First-principles data

With DFT-HSE06, we obtain for Li6OTe2 in No. 164 (remark: doubtful: it includes the strain energy of another functional's geometry) a formation energy of -1.35 eV/atom.
Calculations on Rb2YbCl4 in No. 139 with r2SCAN+SOC (remark: doubtful: it includes the strain energy of another functional's geometry) yield a formation energy of -2.40 eV/atom.
With DFT-PBEsol, we obtain for CsRbMg2P2 in No. 99 a formation energy of -0.65 eV/atom.
Calculations on Sc2Se2Te in No. 71 with DFT-PBEsol (remark: without LO-TO splitting) yield a highest zone-center phonon of 253 cm-1.
With SevenNet-0 (machine-learned potential), we obtain for Co2NiSi3P6 in No. 5 (+1.2% biaxial strain in the (010) plane) (remark: doubtful: it relaxed to a cell whose proportions differ from the given one's by over 8%) a volume of 16.3 Å³/atom.
With PET-OMAD-S (machine-learned potential), we obtain for HfRhPt in No. 44 a volume of 16.2 Å³/atom.
Calculations on D022 TaNi3 in I4/mmm (-2.4% biaxial strain in the (100) plane) with EAM (force field) yield a lowest optical phonon at the zone centre (negative if imaginary) of 182.3 cm⁻¹.
With DFT-HSE06, we obtain for Cs3KBeBi2 in No. 160 a formation energy of -0.34 eV/atom.
With DFT-PBEsol, we obtain for SrAsH in No. 160 a bulk modulus of 37 GPa.
Calculations on PbSi5C2 in No. 38 with mBEEF yield a formation energy of 0.48 eV/atom.
Calculations on MgScPtCu in No. 216 with optPBE-vdW (remark: without LO-TO splitting) yield a highest zone-center phonon of 270 cm-1.
With DFT-HSE06, we obtain for Pb2CdS2Se in No. 8 (+1% biaxial strain in the (001) plane) a theoretical band gap of 1.41 eV.